Ag-Zn-Al compound Ag2ZnAl (Cm); r2SCAN; lightness (L*): 85; color coordinate a*: 0.00; colour coordinate b*: -1; colour coordinate C* (CIELAB): 1
Y-Ti-Ir compound Y4TiIr5 (P4/mmm); r2SCAN; lightness (L*): 75; color coordinate a*: 4; colour coordinate b*: 8; colour coordinate C* (CIELAB): 9
TiNbCrIr (F-43m); r2SCAN; lightness (L*): 84; color coordinate a*: 2; colour coordinate b*: 1; colour coordinate C* (CIELAB): 2
strontium platinum bromide (Sr2PtBr) (P21/m); r2SCAN+rVV10; lightness (L*): 62; color coordinate a*: 0.00; colour coordinate b*: 3; colour coordinate C* (CIELAB): 3